Calculated properties

compound & case & theory & remark & result \\
\hline
reaction Rh(acac)(cod)(g) + 3/4 (CH3)3CNH2(g) → Rh(s) + 15/4 CH3CHCH2(g) + 2 CH2CO(g) + 3/4 HCN(g) & acac: acetylacetonate, cod: 1,5-cyclooctadiene & ωB97M(2) with measured sublimation enthalpies & the same calculation in ωB97M-V missed its lab check & reaction enthalpy ΔH at T = 298 K 4.82 eV \\
gallium zinc oxide (amorphous, 1 Ga per 5 Zn) & O atom (bonded to 4 Zn; 2.75 Å from the defect) at interstitial H (charge -1; as a hydroxyl; nearest metals Zn at 2.3 Å, Zn at 2.4 Å, Zn at 2.6 Å, Ga at 2.6 Å and Zn at 2.6 Å) & r2SCAN meta-GGA & not checked against measurements; a learned potential made the glass; metals trap two of the electrons, and in HSE06 such forms are almost never as stable as charge +1; includes a lasting rearrangement of the glass; without the cell's charged background, about 0.2 eV higher per unit of positive charge; with the core hole its sign may differ & initial-state contribution to the O 1s binding energy shift from the average over O atoms in the defect-free film -0.28 eV; initial-state oxygen 1s core-electron binding energy minus that of the same atom without the defect -0.37 eV \\
α-cristobalite SiO2 (101) with 4.9 Q3 silanols/nm², after 2.5 HCl/nm² was added & one impact of a neutral 50 eV Ar atom, incident along the normal, on a line that passes 1.64 Å from O 0.3 Å below the top and 1.97 Å from H at the top, slab at 0 K, at the moment of the greatest force on the projectile & RPBE on r2SCAN geometries & not checked against measurements; one trajectory, not a mean & system potential energy measured from that of the unperturbed target and the free projectile 22.87 eV \\
amorphous Al2O3 with 7.2 OH groups/nm² & surface O atom (bonded to H and Al, and to In of the adsorbate; 0.5 Å below the adsorbate-free surface's top heavy atom) beside the adsorbed product of the step O-H* + InMe3 → O-InMe2* + CH4, coverage 0.90 per nm² & r2SCAN+rVV10 & one small patch, and a learned potential made the glass; the surface is metastable, as it has a lower form; the product may have lower forms & oxygen–hydrogen bond length 0.96 Å; oxygen–aluminum bond length 1.90 Å; substrate–adsorbate bond distance d(O–In) 2.18 Å \\